EAM (force field) run on Co2PtNi2 in R3m (remark: without LO-TO splitting) finished: highest zone-center phonon frequency = 301 cm-1
DFT-PBE run on SnGeSi4 in P3m1 finished: lattice constant a = 4.037 Å, lattice constant c = 9.916 Å, density = 3.603 g/cm³, mean distance to the nearest neighbour = 2.425 Å, shortest distance from Sn to its first shell of neighbours = 2.535 Å, longest distance from Sn to its first shell of neighbours = 2.623 Å
DFT-PBEsol run on MnCo3PbSn3 in R3 finished: formation energy = 0.18 eV/atom
DFT-PBEsol run on Cd3SeTe2 in P-3m1 finished: density = 7.299 g/cm³, mean distance to the nearest neighbour = 2.917 Å, lattice constant a = 4.136 Å, lattice constant c = 10.31 Å, mean distance from the Cd site to its 6 nearest neighbours = 2.943 Å
DFT-r2SCAN run on Mg4HfSiO8 in F-43m finished: density = 4.890 g/cm³, mean distance to the nearest neighbour = 1.868 Å, lattice constant a = 8.371 Å, mean distance from the Hf site to its 4 nearest neighbours = 1.935 Å
PET-OMAD-S (machine-learned potential) run on argutite (GeO2), biaxially strained by -0.5% in the (001) plane finished: energy relative to the unstrained cell = 0.540 meV/atom, mean in-plane stress, positive in tension = -1.862 GPa
SevenNet-l3i5 (machine-learned potential) run on Cr6RuRhN2 in P4/mmm finished: lowest optical phonon at the zone centre (negative if imaginary) = -214.6 cm⁻¹
DFT-PBE run on MgCd2ZnO4 in P3m1 finished: lattice constant a = 3.434 Å, lattice constant c = 11.35 Å, density = 5.423 g/cm³, mean distance to the nearest neighbour = 2.045 Å